Calculated properties

formula  symmetry  functional  result
PO2F  P212121  r²SCAN+rVV10 shifted to the HSE06 gap  long-wavelength refractive index 1.54; high-frequency dielectric constant 2.36; RI at 589 nm 1.55; long-wavelength Δn 0.084; birefringence at a wavelength of 589 nm 0.088; Abbe no. 88
K$_2$InCl$_4$F  P4/mmm  r²SCAN+rVV10 shifted to the HSE06 gap  long-wavelength refractive index 1.61; high-frequency dielectric constant 2.61; RI at 589 nm 1.63; long-wavelength Δn 0.066; birefringence at a wavelength of 589 nm 0.072; Abbe no. 45
Np$_2$ZrS$_6$  C2/m  r²SCAN+rVV10 shifted to the HSE06 gap  long-wavelength refractive index 2.86; high-frequency dielectric constant 8.19; RI at 589 nm 3.66; long-wavelength Δn 0.319; birefringence at a wavelength of 589 nm 0.785; direct absorption onset at α = 1 μm⁻¹ 1.93 eV
KAg4F7  Cm  r²SCAN shifted to the HSE06 gap  long-wavelength refractive index 2.08; high-frequency dielectric constant 4.34; RI at 589 nm 3.16; long-wavelength Δn 0.541; birefringence at a wavelength of 589 nm 1.970; direct absorption onset at α = 1 μm⁻¹ 2.09 eV
CaMg$_{14}$FeO$_{16}$  Pmmm  r²SCAN+U shifted to the HSE06 gap  long-wavelength refractive index 1.76; high-frequency dielectric constant 3.09; RI at 589 nm 1.78; long-wavelength Δn 0.014; birefringence at a wavelength of 589 nm 0.015; Abbe no. 50
PdTaF6  C2/m  r²SCAN+rVV10 shifted to the HSE06 gap  long-wavelength refractive index 1.62; high-frequency dielectric constant 2.64; RI at 589 nm 1.65; long-wavelength Δn 0.025; birefringence at a wavelength of 589 nm 0.035; Abbe no. 34
AgAlSnSe$_4$  Imma  r²SCAN shifted to the HSE06 gap  long-wavelength refractive index 3.07; high-frequency dielectric constant 9.42; RI at 589 nm 2.97; long-wavelength Δn 0.069; birefringence at a wavelength of 589 nm 0.223; direct absorption onset at α = 1 μm⁻¹ 0.78 eV
LaB2O4Cl  P-1  r²SCAN shifted to the HSE06 gap  long-wavelength refractive index 1.75; high-frequency dielectric constant 3.05; RI at 589 nm 1.77; long-wavelength Δn 0.044; birefringence at a wavelength of 589 nm 0.044; Abbe no. 59
KSrCrBr$_6$  P$\bar{3}$1c  r²SCAN+U+rVV10 shifted to the HSE06 gap  long-wavelength refractive index 1.82; high-frequency dielectric constant 3.31; RI at 589 nm 1.88; long-wavelength Δn 0.015; birefringence at a wavelength of 589 nm 0.015; Abbe no. 16
C$_2$H$_5$FeN$_2$O$_2$S  P2$_1$/c  r²SCAN+rVV10 shifted to the HSE06 gap  long-wavelength refractive index 2.09; high-frequency dielectric constant 4.35; RI at 589 nm 2.21; long-wavelength Δn 0.518; birefringence at a wavelength of 589 nm 0.613; Abbe no. 10
CsBe$_2$VF$_8$  R$\bar{3}$  r²SCAN+U shifted to the HSE06 gap  long-wavelength refractive index 1.42; high-frequency dielectric constant 2.01; RI at 589 nm 1.43; long-wavelength Δn 0.001; birefringence at a wavelength of 589 nm 0.001; Abbe no. 84
TlCrGe$_2$Br$_8$  P$\bar{3}$  r²SCAN+U+rVV10 shifted to the HSE06 gap  long-wavelength refractive index 2.24; high-frequency dielectric constant 5.03; RI at 589 nm 2.39; long-wavelength Δn 0.003; birefringence at a wavelength of 589 nm 0.018; direct absorption onset at α = 1 μm⁻¹ 2.59 eV
Cs$_2$ZrBi$_2$  Ibam  r²SCAN shifted to the HSE06 gap + spin-orbit coupling  long-wavelength refractive index 3.07; high-frequency dielectric constant 9.41; RI at 589 nm 2.93; long-wavelength Δn 1.374; birefringence at a wavelength of 589 nm 0.713; direct absorption onset at α = 1 μm⁻¹ 0.64 eV
C$_5$H$_3$ClCuNS  P2$_1$/c  r²SCAN+rVV10 shifted to the HSE06 gap  long-wavelength refractive index 2.18; high-frequency dielectric constant 4.75; RI at 589 nm 2.47; long-wavelength Δn 0.512; birefringence at a wavelength of 589 nm 0.783; direct absorption onset at α = 1 μm⁻¹ 2.27 eV
RaAc$_2$MnS$_5$  I4/mcm  r²SCAN+rVV10 shifted to the HSE06 gap  long-wavelength refractive index 2.40; high-frequency dielectric constant 5.74; RI at 589 nm 2.53; long-wavelength Δn 0.020; birefringence at a wavelength of 589 nm 0.034; Abbe no. 13
ZnRu(NH$_3$)$_4$(NO)(OH)Cl$_4$  Cmc2$_1$  r²SCAN+rVV10 shifted to the HSE06 gap  long-wavelength refractive index 1.79; high-frequency dielectric constant 3.21; RI at 589 nm 1.83; long-wavelength Δn 0.178; birefringence at a wavelength of 589 nm 0.209; Abbe no. 26